Simulation summary

With HSE03, we obtain for neutral Hf on the Zn site (site 3 of 3) in intermetallic Hf6CuZn5 (C2/m) (24-atom cell) a near-Fermi-level density of states (DOS, window half-width ≈ 0.4 eV) of 0.766 states/eV per atom.

With rVV10, we obtain for a neutral missing Pt atom (site 1 of 5) in Pt5SSe8Te (P3m1) (45-atom cell) a near-Fermi-level density of states (DOS, window half-width ≈ 0.4 eV) of 0.360 states/eV per atom.

Calculations on the terbium iridium silicide TbIrSi3 (I4mm) with GGA-PBEsol yield a near-Fermi-level density of states (DOS, window half-width ≈ 0.4 eV) of 1.444 states/eV per atom, an electron spin polarization in an energy window around E_F of -81.19 % and a largest single-site spin moment (m_max) of 5.815 μB.

With GGA-PBEsol, we obtain for a neutral V vacancy (site 2 of 3) in ZrV3Mo2N6 (P3m1) (48-atom cell) a near-Fermi-level density of states (DOS, window half-width ≈ 0.4 eV) of 0.517 states/eV per atom.

With GGA-PBEsol, we obtain for intermetallic Fe2Ir3RhPt3 (Cm) (remark: not the ground state) a near-Fermi-level density of states (DOS, window half-width ≈ 0.4 eV) of 1.125 states/eV per atom, an electron spin polarization in an energy window around E_F of 2.91 %, a largest single-site spin moment (m_max) of 2.781 μB and an enthalpy of mixing ΔH_mix from the C2/m end members Fe2Ir4Pt3 and Fe2Rh4Pt3 of -7.967 meV/atom.

Calculations on intermetallic CaYAuSn (F-43m) with rev-vdW-DF2 yield a near-Fermi-level density of states (DOS, window half-width ≈ 0.4 eV) of 0.422 states/eV per atom.

Calculations on a neutral Ga vacancy in LaCuZnGa2 (I-4m2) (25-atom cell) with BEEF-vdW yield a near-Fermi-level density of states (DOS, window half-width ≈ 0.4 eV) of 0.558 states/eV per atom.

Calculations on P replacing S in palladium sulfide Pd3S (Cmcm) (25% P) with WC yield a near-Fermi-level density of states (DOS, window half-width ≈ 0.4 eV) of 0.597 states/eV per atom.

Calculations on a neutral missing Zn atom (14-fold site) in intermetallic ScCu2Zn10 (P-1) (26-atom cell) with HSE06 hybrid DFT yield a near-Fermi-level density of states (DOS, window half-width ≈ 0.4 eV) of 0.299 states/eV per atom.

Calculations on a neutral missing C atom (site 1 of 2) in tantalum niobium carbide TaNbC2 (R3m) (28-atom cell) with HSE06 hybrid DFT yield a near-Fermi-level density of states (DOS, window half-width ≈ 0.4 eV) of 0.197 states/eV per atom.

With HSE06 hybrid DFT, we obtain for a neutral missing Ba atom (12-fold site) in barium vanadium oxide Ba2V2O5 (P4/mmm) (36-atom cell) a near-Fermi-level density of states (DOS, window half-width ≈ 0.4 eV) of 0.135 states/eV per atom, an electron spin polarization in an energy window around E_F of 79.51 %, a net magnetic moment of the simulation cell (spin only) of 13.82 μB and a largest single-site spin moment (m_max) of 1.339 μB.

With GGA-PBEsol, we obtain for Ag replacing Pt in intermetallic TiIrPt2 (P4/mmm) (1 in 16) a near-Fermi-level density of states (DOS, window half-width ≈ 0.4 eV) of 0.488 states/eV per atom.

With r2SCAN meta-GGA, we obtain for a neutral V vacancy (6-fold site) in TaV2 (P63/mmc) (36-atom cell) a near-Fermi-level density of states (DOS, window half-width ≈ 0.4 eV) of 1.004 states/eV per atom.

With HSE06 hybrid DFT, we obtain for a neutral missing Hf atom (site 2 of 2) in hafnium molybdenum carbide Hf4MoC5 (R-3m) (30-atom cell) a near-Fermi-level density of states (DOS, window half-width ≈ 0.4 eV) of 0.324 states/eV per atom.

Calculations on a neutral missing Ni atom in intermetallic NiCu3 (I4/mmm) (32-atom cell) with HSE06 hybrid DFT yield a near-Fermi-level density of states (DOS, window half-width ≈ 0.4 eV) of 0.281 states/eV per atom.

Calculations on Pb replacing Sn (6-fold site) in intermetallic Ir2PdSn4 (R-3m) (1 in 16) with optB88-vdW yield a near-Fermi-level density of states (DOS, window half-width ≈ 0.4 eV) of 0.440 states/eV per atom.

With GGA-PBEsol, we obtain for Y replacing Cr in A15 Cr3Si (1 in 24) a near-Fermi-level density of states (DOS, window half-width ≈ 0.4 eV) of 0.691 states/eV per atom.

Calculations on Pb replacing In (site 2 of 2) in intermetallic Mg12RhIn3 (P4/mmm) (1 in 6) with HSE06 hybrid DFT yield a near-Fermi-level density of states (DOS, window half-width ≈ 0.4 eV) of 0.365 states/eV per atom.

Calculations on a neutral missing Pt atom (site 2 of 4) in intermetallic Zr2Pt9Sn (P4/mmm) (24-atom cell) with HSE06 hybrid DFT yield a near-Fermi-level density of states (DOS, window half-width ≈ 0.4 eV) of 0.160 states/eV per atom.

With HSE06 hybrid DFT, we obtain for a neutral missing Y atom in BaYCuNiO5 (P4mm) (36-atom cell) a near-Fermi-level density of states (DOS, window half-width ≈ 0.4 eV) of 0.250 states/eV per atom.

Calculations on Cd replacing Pd (site 1 of 2) in intermetallic MgPd2Cu (I4/mmm) (1 in 16) with r2SCAN+SOC yield a near-Fermi-level density of states (DOS, window half-width ≈ 0.4 eV) of 0.267 states/eV per atom.

With r2SCAN+rVV10, we obtain for the hafnium cobalt arsenide HfCoAs (Pnma) a near-Fermi-level density of states (DOS, window half-width ≈ 0.4 eV) of 0.387 states/eV per atom.

Calculations on a neutral missing Al atom (site 2 of 2) in intermetallic Ti12NiAl3 (P4/mmm) (32-atom cell) with HSEsol yield a near-Fermi-level density of states (DOS, window half-width ≈ 0.4 eV) of 0.853 states/eV per atom.

With r2SCAN+SOC, we obtain for Ni replacing Sn in intermetallic CoSn2 (I4/mcm) (6.25% Ni) a near-Fermi-level density of states (DOS, window half-width ≈ 0.4 eV) of 0.640 states/eV per atom.

Calculations on a neutral missing Sn atom in intermetallic Pt4Sn (C2/c) (30-atom cell) with HSE06 hybrid DFT yield a near-Fermi-level density of states (DOS, window half-width ≈ 0.4 eV) of 0.448 states/eV per atom.

Calculations on intermetallic RuPt2CuAl8 (P422) with GAM (remark: doubtful: the cells may differ in a second way, such as a distortion that only some of them made, so their differences needn't come from the stated change) yield a near-Fermi-level density of states (DOS, window half-width ≈ 0.4 eV) of 0.429 states/eV per atom.

With OFR2, we obtain for Mo substituting for W in BaW4O12 (Im-3m) (1 in 8) a near-Fermi-level density of states (DOS, window half-width ≈ 0.4 eV) of 0.172 states/eV per atom.

Calculations on a neutral missing Cu atom in intermetallic TiPt9Cu2 (P4/mmm) (48-atom cell) with r2SCAN meta-GGA yield a near-Fermi-level density of states (DOS, window half-width ≈ 0.4 eV) of 0.844 states/eV per atom.

Calculations on Si substituting for Cu in orthorhombic Cu2GeSe3 (Imm2) (1 in 10) with HSE06 hybrid DFT (remark: doubtful: the average over energy may be far from the value at the Fermi level itself, and can even change the other way) yield a near-Fermi-level density of states (DOS, window half-width ≈ 0.4 eV) of 0.098 states/eV per atom.

With HSE06 hybrid DFT, we obtain for Ir replacing Ru in intermetallic La2RuCo3 (P6_3/mmc) (1 in 6) a near-Fermi-level density of states (DOS, window half-width ≈ 0.4 eV) of 0.564 states/eV per atom.

Calculations on Sc5Sb4Se (I4/m) with MS0 yield a near-Fermi-level density of states (DOS, window half-width ≈ 0.4 eV) of 0.269 states/eV per atom.

Calculations on Ga substituting for Si in Si4Sn3Ge (P-43m) (25% Ga) with GGA-PBEsol yield a near-Fermi-level density of states (DOS, window half-width ≈ 0.4 eV) of 0.320 states/eV per atom.